Simulation summary

Pt4In (C2/c) / r2SCAN+SOC / density of electronic states g(E) within roughly 0.4 eV on either side of the Fermi level 0.605 states/eV per atom
La4As3Se (P2/c) / r2SCAN meta-GGA / density of electronic states g(E) within roughly 0.4 eV on either side of the Fermi level 0.275 states/eV per atom
Ca2Pd3Sb2 (C2/m), neutral Sb antisite on the Ca site, 28-atom cell / r2SCAN+SOC / density of electronic states g(E) within roughly 0.4 eV on either side of the Fermi level 0.373 states/eV per atom
Mn4FeNi15 (P4/mmm) / DFT-LDA / density of electronic states g(E) within roughly 0.4 eV on either side of the Fermi level 1.003 states/eV per atom / spin polarization near the Fermi level -0.60 % / maximum local spin moment 3.350 Bohr magnetons